{"formula": "CH₃ on Si-precovered (11.7 nm⁻²), Si-terminated NbSi₂(101̄2)", "case": "in-plane cell area 1.53 nm²", "xc": "RPBE//rev-vdW-DF2", "remark": "the same calculation in rev-vdW-DF2 missed its lab check on clean surfaces; the layer has a lower arrangement that the search missed", "adsorption energy (negative if bound) [eV]": -2.33, "change in adsorption energy from the clean surface (positive if weaker) [eV]": -0.30}